{"compound": "ScSbTe (102)", "space_group": "Pnma", "method": "r2SCAN", "specific surface energy [J/m2]": 0.46}
{"compound": "ordered Sr0.75Ca0.25Ge2 (01-12)", "space_group": "R32", "method": "r2SCAN", "specific surface energy [J/m2]": 0.65}